compound & symmetry & case & method & remark & result \\
\hline
amorphous In-Zn oxide (In:Zn = 1:1) & - & In atom (neighbours O at 2.07, 2.08, 2.12, 2.14 and 2.18 Å; nearest metal Zn at 3.00 Å; 4.43 Å from the defect) at an O vacancy holding one H (charge 0; as H on metal; the missing O was bonded to 2 In and 1 Zn; nearest metals Zn at 1.9 Å, In at 2.1 Å, In at 2.9 Å, In at 3.2 Å and In at 3.4 Å) & r2SCAN & not checked against measurements; a learned potential made the glass; it may ionize in a larger cell; this method's Ga and In couplings were 30 to 70% too small in two measured radicals; the isotropic part lacks core polarization; this form is never the stable one in HSE06 & a_iso(¹¹⁵In) 133 MHz; smallest-magnitude principal value of the ¹¹⁵In hyperfine tensor 130 MHz; ¹¹⁵In hyperfine coupling tensor principal component (intermediate in magnitude) 130 MHz; ¹¹⁵In hyperfine interaction along the principal axis of strongest coupling 139 MHz \\
intermediate in the aqueous cleavage of the Si-O bond of Si(OH)2-O in the ring Si(OH)2O(SiH2O)2 (a cluster model of strained SiO2) by OH⁻ with N(CH3)4⁺ & - & 3 further explicit waters, etchant at 1 mol/L, its parts already together, associative path; at this point: adduct & ωB97M-V/SMD//B3LYP-D4 & - & WBI(Si–O_leaving) 0.64; charge of the central Si in Knizia's intrinsic atomic orbital scheme 1.85 e; intrinsic atomic orbital (IAO) charge of the departing oxygen -1.02 e \\
tetragonal perovskite PbTiO3 & - & Mo at an interstitial site, optimal growth conditions for doping, Mo at -1.07 eV on a chemical-potential scale where the pure element is 0 & r²SCAN with HSE06 band edges & a lower state may be missing; not checked against measurements & ΔEf(q = +1) with the Fermi energy at the VBM 2.60 eV; ΔEf(q = 0) with the Fermi energy at the VBM 4.81 eV \\
InAlP2 & P-4m2 & K on In's site & HSE06 & - & (+/0) defect level above the top of the valence band 0.43 eV; (+/0) defect level below the bottom of the conduction band 1.84 eV; (0/-) defect level above the top of the valence band 0.81 eV; (0/-) defect level below the bottom of the conduction band 1.46 eV; (-/2-) defect level above the top of the valence band 1.18 eV; (-/2-) defect level below the bottom of the conduction band 1.09 eV \\
amorphous phase of In-Ga-Zn-O with 10:1:1 cation stoichiometry & - & O atom (neighbours In at 2.06 Å (which has 5 O), In at 2.10 Å (5 O), In at 2.17 Å (5 O); 2.54 Å from the defect) at an O vacancy (charge 0; the missing O was bonded to 3 In and 1 Ga; nearest metals Ga at 1.5 Å, In at 2.2 Å, In at 2.2 Å, In at 2.8 Å and In at 3.6 Å) & LAK with a full core hole on r²SCAN geometries & such values missed their lab check; a learned potential made the glass; the structure isn't a minimum in HSE06; includes a lasting rearrangement of the glass & O K-edge absorption onset shift relative to the same atom without the defect -0.10 eV; O K-edge absorption centroid shift relative to the same atom without the defect -0.26 eV \\
beta-Si3N4 & No. 176 & Hf dopant on a Si site, defect charge -2, conc. 1E20 cm-3, temp. 300 K, relaxation-time approx., w/o free-carrier scattering & PBEsol (partly with r²SCAN force constants) + T-matrix and Boltzmann transport & the same calculation in r2SCAN missed its lab check on dopants that give free carriers; the defect's scattering is probably a little low; this method makes the pure crystal's conductivity far too high & cut-off frequency below which phonon modes account for 50% of the lattice heat conduction 4.0 THz; phonon mean-free-path threshold below which 50% of heat conduction occurs 33 nm \\
α-quartz SiO2(10-10) bearing 7.6 vicinal Si-OH per nm² & - & Cl atom (bonded to Al) of intact adsorbed AlCl3, areal coverage of 0.76 per square nanometer & r²SCAN on r²SCAN+rVV10 geometries & - & Bader atomic charge q(Cl) in the electronic ground state -0.80 e; Bader charge on core-ionised Cl, counting the hole's positive charge 0.04 e; change in adsorbate Bader electron population from the ground state to the core-hole state (overestimates electron transfer) 0.08 \\
surface reaction O2(ad) → 2 O(ad) on Ru(0001) with coadsorbed CO (5.9 nm⁻²) & - & surface cell area 1.02 nm² & harmonic transition-state theory on rev-vdW-DF2 & this method missed its lab check on clean surfaces' barriers; no saddle, as the path falls straight to the products & log10 kb (s⁻¹ per site, unit coverages) at 300 °C -18.5 \\
3C-SiC & F-43m & In on C's site, charge +1, 2 unpaired electrons & HSE06 (partly with r²SCAN force constants) + T-matrix & not checked against measurements; the defect's scattering is probably a little low; a charged defect's resonance can depend on the cell's size; leaves out scattering by the defect's spin or reorientation; rough, as its electronic state depends on the k-points & lowest resonance frequency of phonon scattering from scattering phase shifts, sharp and broad resonances alike 2.8 THz \\
indium gallium zinc oxide (InGaZnO4) & No. 10 & Li dopant on a Zn site next to a Li dopant on a Zn site, ordered cations, spin moment of 0 μB in the 0 charge state and 1 μB in the -1 charge state, with the -1 state in a metastable geometry & r2SCAN & less sure for a partly filled level; one charge would lose its carrier to a band; this method missed its lab check & (0/-) defect level above the top of the valence band -0.38 eV; (0/-) defect level below the bottom of the conduction band 2.18 eV \\
Si2N2O & Cmc21 & N on O's site next to a vacancy of O, in its lowest form at each charge & r2SCAN & the supercell may bias an open shell's anisotropy; not checked against measurements & algebraically smallest eigenvalue of Pij, the elastic dipole tensor, in the 0 charge state (positive if the crystal expands) -13.2 eV; P2 (q = 0), elastic dipole tensor eigenvalue with P1 ≤ P2 ≤ P3 (positive for expansion) -3.0 eV; highest principal component of the elastic dipole tensor, P_max (charge state 0, positive for expansion of the host) 0.0 eV \\
non-crystalline Al2O3 layer over a non-crystalline In3GaZn2O8 underlayer & - & Ga atom (bonded to 4 O at 1.81 to 1.86 Å; 3.4 Å from the defect's centre; 0.2 Å into the amorphous In3GaZn2O8 from the interface) at an O vacancy with added NH (charge +6; 0.6 Å into the amorphous In3GaZn2O8 from the interface) in a stack & PBEsol ΔSCF on HSE06 geometries & atoms' shifts narrowly missed their lab check; one small model of the interface; includes a wider rearrangement of the stack; an unsure alignment; atoms move off their sites; the passivant doesn't stay bonded at the defect & Ga 2p CLS vs. mean BE inside defect-free a-In3GaZn2O8 0.60 eV; initial-state contribution to the Ga 2p core-level shift relative to the mean line position inside defect-free amorphous In3GaZn2O8 0.43 eV; Ga 2p final-state shift, referenced to the mean peak position in the interior of the pristine amorphous In3GaZn2O8 0.17 eV \\
adsorbed RhCl(CO)2 on RhAl(110) (mixed Al/Rh termination, Al precoverage 15.8 nm⁻²) & - & surface cell area 1.01 nm² & r²SCAN+rVV10//rev-vdW-DF2 & the same calculation in rev-vdW-DF2 missed its lab check on clean surfaces; the surface itself rearranges; a bond is so stretched that an adsorbate may be little more than its pieces; an adsorbed state may be short-lived; it may split as it lands & surface binding energy of the adsorbate, Eb (negative if bound) -3.67 eV \\
monoclinic HfO2 & No. 14 & Sc dopant on a Hf site next to a Ti dopant on a Hf site, charge 0, spin 1/2, about C1 symmetry, nucleus: Hf with 7 O at 2.05 to 2.23 Å, 2.23 Å from the atom with the most spin & DD-PBE0 on HSE06 geometries & a lower, rearranged state exists; the isotropic part lacks core polarization & isotropic component of the ¹⁷⁷Hf hyperfine tensor -15.7 MHz; ¹⁷⁷Hf dipolar HFC A_dip (A∥ = A_iso + 2A_dip) -0.61 MHz \\
amorphous In-Ga-Zn oxide (In:Ga:Zn = 3:1:1) & - & O atom (neighbours In at 2.11 Å (which has 5 O), In at 2.13 Å (6 O), In at 2.24 Å (5 O), In at 2.45 Å (7 O); 2.63 Å from the defect) at interstitial H (charge -1; as H on metal; nearest metals Zn at 1.6 Å, In at 2.0 Å, In at 2.7 Å, Ga at 3.1 Å and In at 3.4 Å) & r²SCAN ΔSCF & not checked against measurements; a learned potential made the glass; usually not the lowest form at this charge; without the cell's charged background, about 0.2 eV higher per unit of positive charge & O 1s XPS binding energy shift vs. the mean over O atoms in the defect-free film -0.40 eV \\
B-for-Si substitution at the coincidence interface of O-terminated α-quartz SiO2(0001) on tetragonal MoSi2(110) & - & solute replacing the most open Si atom, one per 1.59 nm², 9:7 surface-cell coincidence, 19° rotation, strain on SiO2 4.4% and 4% & r2SCAN & not checked against measurements; an idealized interface, with no sites tried inside the SiO2; the partner has distorted & E_seg vs. substitutional solute in bulk MoSi2 (E_seg < 0: segregation favored) -0.09 eV \\